CuAu3 (Pm-3m), (111) surface, ending in CuAu3 over CuAu3 | r2SCAN meta-GGA | work function Φ: 5.1 eV
PtPS4 (P-1), (101) surface, ending in S over S and 2 S | r2SCAN+rVV10 | work function Φ: 6.1 eV
(14-50) La$_3$Pd$_4$ surface (R-3, #148), top layer Pd, then La | r2SCAN meta-GGA | work function Φ: 3.0 eV
MgWRu2 (Fm-3m), (100) surface, ending in 2 Ru over MgW | r2SCAN meta-GGA | work function Φ: 4.0 eV
Cu₂Ge₂Sm(001) (No. 139), Ge termination above 2 Cu | r2SCAN meta-GGA | work function Φ: 4.8 eV
Sc3Se4 (Cmmm), (010) surface, ending in half a plane of ScSe2 over Sc2Se2 | r2SCAN meta-GGA | work function Φ: 4.2 eV
(001) ScCu$_2$ surface (I4/mmm, #139), top layer Cu, then Cu | r2SCAN meta-GGA | work function Φ: 3.9 eV
(100) CrGa$_4$ surface (Im-3m, #229), top layer a half layer of Cr, then 4 Ga | r2SCAN meta-GGA | work function Φ: 3.3 eV